Calculated properties

* gallium zinc oxide (amorphous, 5 Ga per 1 Zn), O atom (neighbours Ga at 1.79 Å (which has 4 O), Ga at 1.81 Å (5 O); 2.86 Å from the defect) at an O vacancy holding one H (charge -1; as H on metal; the missing O was bonded to 3 Ga; nearest metals Ga at 1.5 Å, Ga at 1.7 Å, Ga at 2.1 Å, Ga at 3.2 Å and Ga at 3.4 Å): DFT (r2SCAN) (remark: not checked against measurements; a learned potential made the glass; metals trap two of the electrons, and in HSE06 such forms are almost never as stable as charge +1; without the cell's charged background, about 0.2 eV higher per unit of positive charge; with the core hole its sign may differ) initial-state O 1s core-level shift (CLS) from the mean O binding energy in the defect-free film -1.01 eV, initial-state O 1s core-level binding energy shift relative to the same atom in the defect-free structure -1.04 eV
* the gas-phase oxidative addition RhCl(PF3) + H2 → RhH2Cl(PF3): ωB97X-D3(BJ) Hirshfeld stockholder charge of the first reactant's rhodium atom 0.35 e, d(H–H) of the reacting bond in the second reactant 0.76 Å, bond order (Mayer) of the second reactant's H-H bond involved in the reaction 1.00
* amorphous mixed oxide of indium, gallium and zinc in the atomic proportions 2:1:2, In atom (bonded to 6 O; 3.37 Å from the defect) at an O vacancy holding one H (charge +1; as H on metal; the missing O was bonded to 1 In and 2 Ga; nearest metals Ga at 2.1 Å, Ga at 2.4 Å, In at 2.7 Å, Zn at 3.2 Å and Zn at 3.2 Å): HSE06 on r2SCAN geometries (remark: such values missed their lab check, which had only other elements; a learned potential made the glass) C_Q(¹¹⁵In) -235 MHz
* amorphous mixed oxide of indium, gallium and zinc in the atomic proportions 4:2:3, Zn atom (bonded to 4 O at 1.90 to 2.04 Å), melt-quench model no. 6, without defects: r2SCAN with semicore states (remark: such values missed their lab check; a learned potential made the glass) C_Q (e²qQ/h) of ⁶⁷Zn 19.0 MHz